DFT (r2SCAN) gives rhombohedral Ca2Cu3Sb in R-3m (on the lattice of Ca2Pd3Sb) a (ρλ)_c of 10.81 10⁻¹⁶ Ω m².